First-principles data

initially bare RuAl(110), after adsorbing 1.0 I per nm², 1.00 nm² cell
functional: r²SCAN+rVV10
remark: from a provisional projection; its electronic state is in doubt; r2SCAN+rVV10's magnetism here may be an artefact
arithmetic mean of the I-Ru ICOHP over added I atoms bonded to 2 Ru: -1.87 eV
average I–Ru ICOBI of added I atoms coordinated to 2 Ru: 0.35